First-principles data

* amorphous In-Zn oxide (In:Zn = 2:1), Zn atom (neighbours O at 1.83, 1.84 and 1.93 Å; nearest metal Zn at 3.13 Å; 2.41 Å from the defect) at an O vacancy (charge +2; the missing O was bonded to 1 In and 3 Zn; nearest metals Zn at 1.9 Å, Zn at 2.3 Å, Zn at 2.4 Å, In at 2.5 Å and In at 3.3 Å): LAK on r²SCAN geometries (remark: such values missed their lab check; a learned potential made the glass) quadrupole coupling C_Q of ⁶⁷Zn 60.8 MHz, field-gradient asymmetry η 0.36
* amorphous Ga-Zn oxide (Ga:Zn = 1:2), O atom (of a hydroxyl; neighbours Ga at 1.99 Å (which has 3 O), Zn at 2.01 Å (4 O), Zn at 2.08 Å (4 O); H at 1.033 Å; 1.03 Å from the defect) at interstitial H (charge -1; as a hydroxyl; nearest metals Ga at 2.4 Å, Zn at 2.5 Å, Zn at 2.5 Å, Zn at 2.7 Å and Zn at 2.7 Å): r²SCAN ΔSCF (remark: a learned potential made the glass; metals trap two of the electrons, and in HSE06 such forms are almost never as stable as charge +1; includes a lasting rearrangement of the glass; without the cell's charged background, about 0.2 eV higher per unit of positive charge) core-level O 1s binding-energy shift (relative to its element's mean in the defect-free film) 1.00 eV
* Ru (ruthenium metal) (space group No. 194), diffusion of interstitial argon, at the highest saddle for diffusion within the (001) plane, Ar next to 7 Ru: r²SCAN Bader charge of Ar -0.34 e, Bader volume of Ar 10.7 Å³
* germanium-I, carbon-vacancy complex (C_Ge–V_Ge), at the measured lattice, charge -2, C3v symmetry: GGA-PBEsol mean distance from C to 3 Ge neighbours (for the defect's C, 64-site cell, one k-point) 1.973 Å
* HfZrO4 (HZO) (space group No. 7), fluorine-titanium pair (F_O–Ti_Hf), polar orthorhombic phase, Hf and Zr in alternate (001) planes, charge 0, spin 1/2, on the O site with 2 Hf and 1 Zr at a mean 2.11 Å, about C1 symmetry, nucleus: O with 1 Ti at 2.10 Å, 1 Hf at 2.11 Å and 2 Zr at 2.14 to 2.24 Å, 2.1 Å from the atom with the most spin: r²SCAN on HSE06 geometries quadrupole coupling eQVzz/h of ¹⁷O -0.64 MHz, net spin on the atom (in its Voronoi cell) 0.023 electrons
* overlayer of Al2O3 on (001)-oriented In0.5Ga0.5As terminated by cations, O atom (bonded to 3 Al at 1.78 to 1.87 Å; 2.9 Å from the defect's centre; 2.3 Å into the amorphous Al2O3 from the interface) at a Ga dangling bond (backed by two As and one O) with added OH (charge 0; 0.2 Å into the amorphous Al2O3 from the interface) in a stack: PBEsol ΔSCF on HSE06 geometries (remark: atoms' shifts narrowly missed their lab check; one small model of the interface; the alloy is an ordered stand-in) core-level O 1s binding-energy shift (relative to the mean line inside the amorphous Al2O3 without the defect) -0.08 eV, initial-state part of the O 1s shift (relative to the mean line inside the amorphous Al2O3 without the defect) 0.19 eV, final-state (screening) part of the O 1s shift (relative to the mean line inside the amorphous Al2O3 without the defect) -0.27 eV
* Al(N(CH3)2)3 adsorbed on Al/Ni-terminated NiAl(110) precovered with 8.5 CO per nm², 1.64 nm² cell: rev-vdW-DF2 net Bader charge on the adsorbate 0.38 e, work function change on adsorption -0.64 eV, highest harmonic wavenumber of the adsorbate 3028 cm-1
* GeO2 (amorphous), one NH3 molecule, at one cell's lowest site, centred 2.54 Å from the nearest atom of the undisturbed glass, closest contact H to O 1.79 Å, at rest: r²SCAN+rVV10 (remark: a learned potential made the glass) harmonic wavenumber of the guest with the glass held still (7th highest mode) 790 cm-1, harmonic wavenumber of the guest with the glass held still (8th highest mode) 740 cm-1, harmonic wavenumber of the guest with the glass held still (9th highest mode) 430 cm-1, harmonic wavenumber of the guest with the glass held still (10th highest mode) 270 cm-1, harmonic wavenumber of the guest with the glass held still (11th highest mode) 240 cm-1, harmonic wavenumber of the guest with the glass held still (12th highest mode) 170 cm-1
* Si(111) with an on-top H monolayer (one per top Si) plus an additional 5.2 HCl per nm², recoil ejection of SiHCl2 from the surface, kick along the outward normal to the group SiHCl2 as a whole, which has 1 Si-Si bond to the surface and whose Si lies 2.82 Å below the highest atom, 1.15 nm² cell at 0 K, one trajectory after a recoil of 4.954 eV: r²SCAN molecular dynamics rise of the SiHCl2 (at 18.39 fs) 0.550 Å, rise of the SiHCl2 (at 35.99 fs) 1.02 Å, rise of the SiHCl2 (at 57.99 fs) 1.52 Å, rise of the SiHCl2 (at 86.59 fs) 2.03 Å, rise of the SiHCl2 (at 126.19 fs) 2.51 Å, rise of the SiHCl2 (at 220.79 fs) 3.01 Å
* beta-gallia, aluminum-lithium pair (Al_Ga–Li_Ga), charge 0, spin 1, on the Ga site with 4 O at a mean 1.84 Å and the Ga site with 6 O at a mean 2.00 Å, about C1 symmetry, nucleus: Ga with 4 O at 1.81 to 1.89 Å, 1.89 Å from the atom with the most spin: DD-PBE0 on HSE06 geometries (remark: the isotropic part lacks core polarization) isotropic ⁶⁹Ga hyperfine coupling a -40.2 MHz, axial ⁶⁹Ga hyperfine coupling b (A∥ = a + 2b) 0.64 MHz
* cubic strontium titanium oxide (space group No. 221), oxygen-site phosphorus, with the pure elements as reservoirs: HSE (remark: an unsure finite-size correction; not checked against measurements) formation energy with Fermi level in mid gap 0.55 eV, most stable charge with Fermi level in mid gap 7 e, formation energy with Fermi level at valence band top (charge +7) -11.11 eV
* near-interface N vacancy in Si3N4/Si(111), 0.8 Å into the amorphous Si3N4 from interface 1, at a site bonded to 3 Si: TASK (remark: one site in one model; the same calculation in HSE06 missed its lab check) effective correlation energy U (charge 0) -0.23 eV